DFT results

* ordered Ba₀.₇₅Ca₀.₂₅O (space group Pm3̄m): PBEsol+D3(BJ) (remark: doubtful: it includes the strain energy of another functional's geometry) ΔH_mix relative to BaO (Fm3̄m) and CaO (Fm3̄m) 133.8 meV per atom
* ordered Ba₀.₂₅Ca₀.₇₅O (space group Pm3̄m): RPA@r2SCAN (remark: doubtful: the cell and its end members may not have kept one structure) ΔH_mix relative to BaO (Fm3̄m) and CaO (Fm3̄m) 177.8 meV per atom